DFT results

polar orthorhombic HfO2 [Pca21], La(Hf) defect by HSE06 (remark: shallow levels aren't counted) -> minimum stable defect charge q -1 e